Simulation summary

Within TASK on r2SCAN+rVV10 geometries, a short-circuited Mo(110)/Hf0.5Zr0.5O2(001)/Mo(110) capacitor with a polar Pca2_1 film (8 cation planes thick, ordered alloy, bcc Mo strained to fit the film, single domain, polarization counted from cubic fluorite, with Si in place of all the outermost cations at its top interface, polarized away from the top interface) (remark: not checked against measurements) is found to have a through-thickness electric field in the film (positive along P, negative against it) of -1.2 MV/cm.
Re on Zr's site in ZrB2 (P6/mmm) was studied in r²SCAN, where its QTAIM atomic charge q(Re) equals 0.47 e, its Re magnetic moment equals 0 Bohr magnetons, its relaxation volume ΔV_rel equals -6.5 Å^3, its shortest Re-B interatomic distance equals 2.52 Å and its shortest Re-Zr interatomic distance equals 3.15 Å.
polar orthorhombic Hf0.25Zr0.75O2 with Si substituting for 6.25% of the cations (stress-free, one quasi-random Zr23Hf7Si2O64 cell) was studied in DFT-LDA (remark: not checked against measurements; a more distorted form of the stress-free polar phase is lower), where its lattice parameter a equals 5.226 Å, its lattice parameter b equals 4.979 Å and its lattice parameter c equals 4.997 Å.
Si_Al point defect close to the interface of amorphous Al2O3 on amorphous SiO2 (0.1 Å into the amorphous Al2O3 from interface 2, at a site bonded to 4 O) was studied in HSE (remark: one site in one model; includes a wider rearrangement of the stack; not converged with the cell's size; this method missed its lab check; includes rebonding), where its total mass-weighted displacement, +1/-1 equals 17.1 amu^½ Å.
Within DLPNO-CCSD(T)/CBS//B3LYP-D4 plus ωB97M-V/SMD solvation, the aqueous reaction Si(CH3)(OH)2-OSiH3 + H2O (Si–O cleavage, low-k organosilicate cluster model) (2 further explicit waters, in pure water, associative path) (remark: this method missed its lab check) is found to have an overall free-energy barrier ΔG‡ (25 °C, largest climb from the reactants or any earlier minimum) of 128.1 kJ mol⁻¹ and a log10 of the reaction rate per bond in 1/s from the Eyring equation for pure water at 25 °C of -9.6.
An yttrium atom occupying a germanium lattice site (Y_{Ge}) in hexagonal germanium oxide (net spin 1 μB at charge 0 and 0 μB at charge -1) was studied in r²SCAN (remark: the same atoms are lower as another defect; one vibration describes it poorly; from an extrapolated curve; such barriers missed their lab check, and real ones can be far lower), where its hole capture barrier Eb (classical, CCD, initial charge state q = -1) equals 0.11 eV.
Within r2SCAN+rVV10, tetragonal (P4mm) PbTiO3(001) sandwiched between short-circuited Al(001) electrodes (16 cation planes thick, ending in TiO2 below and PbO above, fcc Al strained to fit the film, abrupt single-domain model, polarized away from the top interface) (remark: not checked against measurements; an electrode reconstructed; carriers spilled into the film in r2SCAN+rVV10, so barriers and fields reflect a pinned band edge, not the interface) is found to have an OOP polarization at E = 0 for the atomic configuration at the center of the film of 70.0 μC cm⁻².
Within rev-vdW-DF2, the reaction CH2CHCH* + O* → CHCHCH* + OH* on the Rh(100) surface (remark: a lower path, on which other bonds change too, may exist) is found to have a C-H bond length in the transition state (breaking bond) of 1.45 Å, a H-O bond length in the transition state (forming bond) of 1.35 Å, an imaginary frequency of the transition state (magnitude, rigid slab) of 1575 cm-1, a net Bader charge of the adsorbate at the transition state of -0.95 e and a ΔZPE‡ (forward) of -0.11 eV.
Within RPBE + harmonic transition-state theory on rescaled rev-vdW-DF2 geometries and vibrations, outward migration of nitrogen at Ru(10-11) (the most weakly bound atom of an adsorbed layer of 10.6 N atoms/nm² (7 per cell), with the others left on the surface, from its most stable site 2.15 to 4.3 Å deep to that up to 2.15 Å deep) (remark: not checked against measurements) is found to have a decimal logarithm of the rate constant k in reciprocal seconds at 200 °C of 5.8, a decimal logarithm of the rate constant k in reciprocal seconds at 300 °C of 7.1 and a decimal logarithm of the rate constant k in reciprocal seconds at 400 °C of 7.9.
Within transition-state theory on r2SCAN+rVV10, one H2 molecule in amorphous ZrSiO4 (at one cell's bottleneck, in a ring of 5 Zr, 2 Si and 7 O atoms, centred 1.37 Å from the nearest atom of the undisturbed glass, closest contact H to O 1.92 Å) (remark: not checked against measurements; a learned potential made the glass; bonds of the glass change; uncertain by an order of magnitude or more; a real film may be far more permeable) is found to have a common logarithm of that cell's permeation coefficient in mol/(m s Pa) for a dilute gas at 25 °C of -31.7, a common logarithm of that cell's permeation coefficient in mol/(m s Pa) for a dilute gas at 200 °C of -25.0, a common logarithm of that cell's permeation coefficient in mol/(m s Pa) for a dilute gas at 400 °C of -21.6 and a common logarithm of that cell's permeation coefficient in mol/(m s Pa) for a dilute gas at 900 °C of -18.2.
Within r2SCAN+rVV10, the reaction O-Ga(NMe2)2* + H → O-Ga(NMe2)* + HNMe2 (ligand's removal by a hydrogen atom; following O-H* + Ga(NMe2)3 → O-Ga(NMe2)2* + HNMe2; the grafted Ga is bonded to one O and one OH of the surface) on low-cristobalite SiO2(101) with 4.9 single silanol groups per square nanometre (1.63 nm² cell) (remark: not checked against measurements; the saddle may be that of another motion) is found to have a barrier height referenced to the adsorbed state of 0.12 eV, a transition state energy with respect to the isolated reactants of 0.01 eV, an Ea,rev (from adsorbed products) of 1.77 eV and a maximum uphill energy along the full pathway through desorption, from any state to any later one of 0.96 eV.
A copper atom occupying a silicon lattice site (Cu_{Si}) in beta-silicon carbide (net spin 3 μB at charge 0 and 2 μB at charge -1) was studied in DD-r2SCAN (remark: the spin is unsure; such values missed their lab check), where its lattice relaxation energy in charge state 0, starting from the relaxed structure of charge state -1 equals 0.27 eV, its mean number of phonons emitted (Huang–Rhys factor) on relaxing in charge state 0 from the charge -1 geometry equals 4.7, its effective mode energy in charge state 0, one-dimensional 0/-1 configuration coordinate equals 46 meV, its lattice relaxation energy in charge state -1, starting from the relaxed structure of charge state 0 equals 0.27 eV, its mean number of phonons emitted (Huang–Rhys factor) on relaxing in charge state -1 from the charge 0 geometry equals 4.6 and its effective mode energy in charge state -1, one-dimensional 0/-1 configuration coordinate equals 48 meV.
Within DD-PBE0 on HSE06 geometries, the complex formed by a tungsten atom occupying a hafnium lattice site and a native oxygen interstitial (W_{Hf}–O_{i}) in ordered Hf0.5Zr0.5O2 (Pc) (polar orthorhombic phase, Hf and Zr in alternate (001) planes, charge -2, spin 1, about C1 symmetry, nucleus: Hf with 8 O at 2.07 to 2.35 Å, 3.5 Å from the atom with the most spin) is found to have a spin-up minus spin-down electron count in the atom's Voronoi cell of 0.009 electrons.
An O atom (bonded to 1 In and 2 Ga; 3.02 Å from the defect) at an O vacancy (charge 0; the missing O was bonded to 3 In and 1 Zn; nearest metals In at 1.8 Å, Zn at 2.1 Å, In at 2.3 Å, In at 2.3 Å and Ga at 3.3 Å) in amorphous 2:1:1 indium-gallium-zinc oxide was studied in HSE06 on r2SCAN geometries (remark: such values missed their lab check; a learned potential made the glass; the sign means little, as η is near 1), where its oxygen-17 quadrupolar coupling C_Q equals -5.13 MHz.
An O atom (bonded to 1 In, 1 Ga and 2 Zn; 2.94 Å from the defect) at interstitial H (charge +1; as a hydroxyl; nearest metals Zn at 2.4 Å, Zn at 2.4 Å, In at 2.6 Å, Ga at 2.7 Å and In at 2.9 Å) in amorphous 5:1:6 indium-gallium-zinc oxide was studied in LAK on r2SCAN geometries (remark: such values missed their lab check; a learned potential made the glass; the sign means little, as η is near 1), where its oxygen-17 quadrupolar coupling C_Q equals 1.65 MHz.
V_P near the interface of HfO2 with the In-terminated (001) face of InP (8.0 Å into the InP from interface 1, the upper cation-terminated (001) face of InP against HfO2, at a site bonded to 4 In) was studied in TASK (remark: one site in one model; shallow levels aren't counted), where its preferred charge state in the p-type limit (Fermi level at the InP VBM) equals 1 e and its thermodynamically stable charge state at EF = E_CBM in InP equals -1 e.
Within LAK on r2SCAN geometries, a Zn atom (bonded to 4 O; 2.63 Å from the defect) at interstitial H (charge +1; as a hydroxyl; nearest metals Zn at 2.3 Å, Zn at 2.4 Å, Zn at 2.6 Å, Zn at 2.6 Å and Zn at 2.6 Å) in amorphous In-Zn mixed oxide with a molar In-to-Zn ratio of 1:2 (remark: such values missed their lab check; a learned potential made the glass) is found to have a ⁶⁷Zn quadrupole coupling constant (C_Q) of 21.0 MHz.
Within HSE06-D3(BJ)//r2SCAN+rVV10 with a ωB97M-V cluster correction, the etch step (*N)2SiF2 + HCl(g) → (*N)SiClF2 + *NH (HCl breaking the Si-N back bond; once the site has reacted with 1 HF) on β-Si3N4(10-10) with 4.5 NH2 and 4.5 NH per nm² (1.32 nm² cell) (remark: r2SCAN+rVV10 missed its lab check on barriers; a higher saddle may lie on the way; the saddle covers only a later part of the step) is found to have a barrier height relative to the separated reactants of 1.21 eV.
gaseous Ni(PH3)⁻ (doublet, in loosely held pieces, anion of: (phosphine)nickel) was studied in ωB97X-D3(BJ), where its Hirshfeld charge of the nickel atom equals -0.84 e and its Hirshfeld spin on Ni equals 1.01.
Within optB86b-vdW on r2SCAN geometries, a nickel atom occupying a tantalum lattice site (Ni_{Ta}) in tantalum mononitride (P-62m) (the lowest of the inequivalent sites) (remark: not checked against measurements; may not be converged with the cell's size) is found to have a Ni impurity formation energy, referenced to bulk Ni and bulk Ta of 3.46 eV.
a bilayer of α-In2Se3-type In2Te3 (fourfold side down) on α-In2Se3-type In2Te3 (fourfold side up) in AcBbA CbBaC stacking (sites lettered from the bottom, anions in capitals) was studied in optB86b-vdW (remark: not checked against measurements; a layer's own planes begin to slip between the stable stackings; sensitive to the choice of valence shells), where its energy relative to AcBbA BaAcB stacking equals -14.91 meV per unit cell.
Within RPBE ΔSCF on r2SCAN+rVV10 geometries, a C atom (in C6H14N; bonded to H, N and 2 C; one of 2 alike) of the adsorbed product of the step SiH3(NiPr2) → SiH3* + NiPr2* on bare W(110) (coverage 0.88 per nm²) (remark: its lab check passed, but had no case like this; the product may have lower forms) is found to have a C 1s binding energy (referenced to the Fermi level, calibrated to one measured line) of 285.51 eV.
Within r2SCAN+rVV10, HNMe2 adsorbed on fluorinated MgO(111), with 13.1 bridging F per nm² (coverage 1.09 per nm², intact) (remark: not checked against measurements) is found to have an adsorption energy, defined as E(adsorbate/surface) − E(surface) − E(free adsorbate) of -0.33 eV.
interstitial copper near the Si(001)/SiO2 interface (model 2) (2.7 Å into the Si from interface 1, bonded to 1 O + 6 Si at charge +1, bonded to 1 O + 1 Si at charge -1) was studied in HISS (remark: one site in one model; a metastable level in HSE06; includes a wider rearrangement of the stack; its depth differs with its charge), where its Et − Ev (0/-1), Si equals 0.82 eV.
Within r2SCAN-D4/SMD//B3LYP-D4, cleavage of Ge–O in Ge(GeH3)(OH)2–OGeH3 by H3PO4 (aq.), native Ge oxide cluster model (3 further explicit waters, etchant at 1 mol/L, associative path) (remark: this method missed its lab check) is found to have a free energy of the pre-reaction complex with respect to the isolated reactants at 25 °C of -1.5 kJ mol⁻¹, an activation free energy ΔG‡ from the isolated reactants to TS1 at 25 °C (H transfer with formation of the Ge-O bond) of 39.6 kJ mol⁻¹, a ΔGIM relative to the sum of the isolated reactants (adduct intermediate, T = 25 °C) of 26.9 kJ mol⁻¹ and a Gibbs free energy change from the separated reactants to the product complex at 25 °C of 11.2 kJ mol⁻¹.
a single W adatom on the Mo(110) surface alloy with 25 at.% Ga in the outermost layer was studied in transition-state theory on PBEsol with r2SCAN+rVV10's prefactor (remark: not checked against measurements; the added element's arrangement is assumed; the prefactor is assumed, and may be tenfold off), where its rate per path of the adatom exchange mechanism with a surface-layer atom at 25 °C equals 1.1e-05 s⁻¹, its rate per path of the adatom exchange mechanism with a surface-layer atom at 100 °C equals 0.031 s⁻¹, its rate per path of the adatom exchange mechanism with a surface-layer atom at 250 °C equals 260 s⁻¹ and its rate per path of the adatom exchange mechanism with a surface-layer atom at 400 °C equals 39000 s⁻¹.
Al(CH3)3* on Al/Co-terminated CoAl(110) precovered with 6.6 CO/nm² (0.91 nm² cell) was studied in rev-vdW-DF2 (remark: an adsorbed state may be short-lived), where its d_max(Al-C) within the adsorbate equals 2.03 Å.
Within r2SCAN+rVV10, the band of the O-H stretch of hydrogen-bonded OH bonded to two Hf (the lower in wavenumber of 2 such; one mode per cell) at the reacting site after the step O-H* + MoO2Cl2 → O-MoO2Cl* + HCl on hydroxylated (001) face of monoclinic-phase HfO2 with bridge-bonded OH at an areal density of 7.6 nm⁻² (1.1 nm² cell) (remark: the product may have lower forms) is found to have an average bond length for the stretching mode of 1.002 Å, a Cartesian interatomic force constant along the bond of 32.1 eV/Å² and a H···O hydrogen-bond length of 1.72 Å.
Within LAK on r2SCAN geometries, a Ga atom (bonded to 5 O at 1.82 to 2.32 Å) in amorphous In-Ga mixed oxide with a molar In-to-Ga ratio of 1:1 (defect-free, quenched sample 8) (remark: such values missed their lab check; a learned potential made the glass) is found to have a ⁷¹Ga quadrupole coupling C_Q (eQV_zz/h) of 20.4 MHz.
Within ωB97M-V/SMD//B3LYP-D4, the fourth transition state in the aqueous cleavage of the Si-O bond of Si(OH)3-OC2H5 (a cluster model of deposited SiO2) by water (3 further explicit waters, in pure water, associative path; at this point: Si-O breaks) is found to have a Si-O WBO (bond to leaving group) of 0.22, an intrinsic atomic orbital partial charge on the central silicon atom of 1.91 e and a net atomic charge of the leaving O from IAO population analysis of -0.59 e.
the reaction Co(acac)3* → Co(acac)2* + acac* on Si-terminated CoSi2(111) precovered with 4.0 Si per nm² (1.49 nm² cell, acac: acetylacetonate) was studied in harmonic transition-state theory on r2SCAN+rVV10//rev-vdW-DF2 (remark: the same calculation in rev-vdW-DF2 missed its lab check on clean surfaces' barriers; the surface itself rearranges; DFT didn't follow the whole path), where its log10 of the reverse rate coefficient in s⁻¹ per surface site at 300 °C, for unit coverages of the reacting species equals -3.8.
Vacancy-mediated migration of lithium in IrAl (Pm-3m) (on Al's site, paired with a vacancy of Al) was studied in PBEsol on r2SCAN geometries (remark: not checked against measurements; an upper bound; activation energies built on it missed their lab check), where its migration barrier in all three dimensions equals 2.57 eV and its peak energy of the highest impurity–vacancy exchange step, measured from the most strongly bound impurity–vacancy pair equals 2.17 eV.